Simulation summary

rubidium lanthanum ruthenium arsenide (RbLaRu4As4) [P4/mmm]
functional: DFT-r2SCAN
mean atomic volume: 21.2 Å3/atom

Ti8Ge15RuO48 [P1]
functional: DFT-HSE06
net magnetic moment μ: 0.00 μB/atom